## gas-phase reaction SiF3(OiPr) → SiF3(OH) + propene
PBE0-D3(BJ) results
remark: not checked against measurements
ΔrH(298 K): 71.3 kJ/mol
entropy of reaction at 298 K and 1 bar: 173 J/(mol K)

## gas-phase reaction CH3NHCHCH2 → CH3NH2 + C2H2
PBE0-D3(BJ) results
remark: not checked against measurements
heat of reaction, ΔH, at 298 K: 187.7 kJ/mol
entropy of reaction at 298 K and 1 bar: 143 J/(mol K)

## gas-phase reaction Fe(hfac)2 + H2O → Fe(OH)(hfac) + Hhfac, hfac: hexafluoroacetylacetonato
PBE0-D3(BJ) results
remark: not checked against measurements
ΔrH(298 K): 118.4 kJ/mol
entropy of reaction at 298 K and 1 bar: 65 J/(mol K)

## gas-phase reaction Zn(iPr)Cl → ZnHCl + propene
PBE0-D3(BJ) results
remark: not checked against measurements
ΔrH(298 K): 98.6 kJ/mol
entropy of reaction at 298 K and 1 bar: 150 J/(mol K)